Calculations on the (10-10) surface of PKU-5 (Al4B6O15) (ending in O over B (out of BO2), O, BO (out of B4O4) and O, from the bulk band edges) with HSE06 yield an IP of 9.44 eV.
With r²SCAN, we obtain for the (11-2) face of monoclinic Cu2MgSiSeS3 [Cm, monoclinic] (top layer Cu, then S, from the bulk band edges) an IP of 5.18 eV.
With HSE06, we obtain for the (11-20) face of trigonal La6ZnGe2S14 [P3, trigonal] (top layer La, then LaS, from the bulk band edges) an IP of 4.83 eV.
Calculations on the (010) face of orthorhombic CsTmSiS4 [P2_12_12_1, orthorhombic] (top layer a half layer of S, then S, from the bulk band edges) with r²SCAN+rVV10 (remark: 4f levels left out) yield an IP of 6.21 eV.
Calculations on the (111) face of monoclinic Ca2ZrTiN4 [P2/m, monoclinic] (top layer 2 N, then Ca2ZrTi, from the bulk band edges) with r²SCAN yield an IP of 3.29 eV.
Calculations on the (101) surface of Ca2NiN2 [I4/mmm] (ending in Ca over N, from the bulk band edges) with HSE06 yield an IP of 2.98 eV.
Calculations on the (001) surface of CuGaGeTe4 [I-4] (ending in Ga over 2 Te, from the bulk band edges) with HSE06 yield an IP of 5.07 eV.
With HSE06, we obtain for the (11-20) face of rhombohedral Sr6YGa(BO3)6 [R-3, rhombohedral] (top layer SrO, then Sr, from the bulk band edges) an IP of 5.14 eV.